WC run on α-cristobalite SiO2 (P41212) finished: mean electron mass = 0.54 electron masses [measured: SiO2 (amorphous): electron mass = 0.5 m_e (film, tunnelling effective mass, thermally grown thin oxide, Fowler-Nordheim tunnelling)]
DFT (PBEsol) run on RbGaHf2O6 (P4/mmm, #123), +1.5% biaxial strain parallel to (110) finished: mean electron mass = 0.44 electron masses
r²SCAN+D4 run on BaP2O4H4 (Ccce, #68), +1% uniaxial strain parallel to [001] finished: mean electron mass = 0.72 electron masses
rVV10 run on ZnNi2Br6 (P-31m, #162), keeping the CdNi2Br6 lattice finished: mean electron mass = 1.39 electron masses
LDA+U run on magnesium metastannate (P4mm, #99) finished: mean electron mass = 0.20 electron masses
r2SCAN meta-GGA run on NaCa4Ta3O12 (Im-3m, #229) finished: mean electron mass = 0.73 electron masses
r2SCAN meta-GGA run on ScBN2 (P3m1, #156) (remark: doubtful) finished: mean electron mass = 0.88 electron masses
rSCAN run on Sr4Hf3O10 (I4/mmm), at 15 GPa finished: mean electron mass = 0.48 electron masses
r2SCAN meta-GGA run on BaLuAgS3 (Cmcm, #63), -1% biaxial strain parallel to (001) finished: mean electron mass = 0.63 electron masses
mTASK run on Bi4As2O3 (P-3m1, #164) finished: mean electron mass = 0.14 electron masses
r2SCAN meta-GGA run on Yb2FeH6 (Fm-3m, #225) finished: mean electron mass = 1.06 electron masses
DFT-LDA run on BN (P-6m2), +1% uniaxial strain along [1-100] (remark: doubtful) finished: mean electron mass = 0.78 electron masses
MS-PBEl run on C24H16F4I2N2 (P-1, #2), uniaxial [010] strain of +2.4%, laterally clamped (remark: doubtful) finished: mean electron mass = 6.91 electron masses
r²SCAN+D3(BJ) run on C2HgN2 (I-42d, #122), shear strain of +4.5% between the [110] and [001] directions finished: mean electron mass = 1.22 electron masses
DFT (PBEsol) run on MgGeAl2In2O8 (Cm, #8) finished: mean electron mass = 1.52 electron masses
DFT-LDA run on MgAu2F8 (I422, #97) (remark: doubtful) finished: mean electron mass = 1.48 electron masses
TASK run on Ba2Sc2O5 (P4/mmm) finished: mean electron mass = 0.72 electron masses
revTPSS run on InB6Sb7 (R3, #146) finished: mean electron mass = 0.30 electron masses
DFT-LDA run on AuBiO2 (P63/mmc, #194) (remark: doubtful: the gap is so narrow that the bands may be inverted) finished: mean electron mass = 0.43 electron masses
r2SCAN meta-GGA run on Ga2CS (I-42d), on the lattice of Al2CS finished: mean electron mass = 0.34 electron masses
r²SCAN+D3(BJ) run on C20H13Br2P (P-1, #2) (remark: doubtful: the cell isn't fully relaxed) finished: mean electron mass = 2.29 electron masses
MS2 run on BiGaSeO6 (P312, #149), keeping the BiGaTeO6 lattice finished: mean electron mass = 0.40 electron masses
r²SCAN+D3(BJ) run on Bi4Sb2S9 (Cm, #8) finished: mean electron mass = 0.23 electron masses
rVV10 run on C10H5ClO3 (P-1), at 2 GPa finished: mean electron mass = 4.06 electron masses